First-principles data

formula & case & theory & remark & distance from H to the nearest host atom [Å] & coordination number of H \\
\hline
an extra H atom in amorphous Ti37Al27C36 & mean over cells, at the highest saddle of the easiest endless path & r2SCAN meta-GGA & a learned potential made the glass & 1.71 & 2.3 \\